| Crystal | Case | Theory | Remark | Result |
|---|---|---|---|---|
| zinc-blende AlAs | O-on-As substitution, in its lowest form at each charge | HSE06 | not checked against measurements | shift of the defect formation energy on -1.5% hydrostatic volume change, q = -1, Fermi level pinned at the valence band maximum -187 meV; shift of the defect formation energy on +1.5% hydrostatic volume change, q = -1, Fermi level pinned at the valence band maximum 176 meV; change in defect formation energy at -2% biaxial strain in the (001) plane, most favorable orientation, charge state -1, Fermi level at the VBM -592 meV; change in defect formation energy at +2% biaxial strain in the (001) plane, most favorable orientation, charge state -1, Fermi level at the VBM 3 meV; strain-induced shift in formation energy for the lowest-energy defect orientation, uniaxial stress along [110], -1% strain, q = -1, EF = E_VBM -185 meV; strain-induced shift in formation energy for the lowest-energy defect orientation, uniaxial stress along [110], +1% strain, q = -1, EF = E_VBM -48 meV |
| freestanding (-111)-oriented monoclinic Hf0.5Zr0.5O2 (P21/c) thin film with a thickness of 8 cation layers | Hf and Zr in alternate planes, with 4 H2O taken up on each face per 44 Å² cell | r2SCAN+rVV10 | not checked against measurements; some molecules are loosely bound and turn easily; sensitive to the arrangement of H | avg. bond length of OH bound to 2 cations (lower-E_vac face) 2.17 Å; average net Bader charge of OH with 2 cation neighbors at the lower-vacuum-level surface -0.69 e; mean Bader charge of H2O bound to no cations (at the face with the lower vacuum level) -0.01 e; average bond length of H2O bonded to 1 cation on the surface with the lower vacuum level 2.33 Å; average partial charge (Bader) on H2O attached to 1 cation on the face where the vacuum level is lower 0.01 e |
| zinc-blende GaSb | As-on-Sb substitution | HSE06 | - | only thermodynamically stable charge state 0.00 e |
| bare ruthenium (0001) substrate | band of the up-and-down vibration of H bonded to three Ru (one mode per cell) at the reacting site before the step Cl* + H* → HCl (earlier: HCl dissociates at a bond to H), 1.0 nm² cell | GGA-PBEsol | such values missed their lab check in r2SCAN+rVV10 | harmonic frequency ω 1128 cm-1 |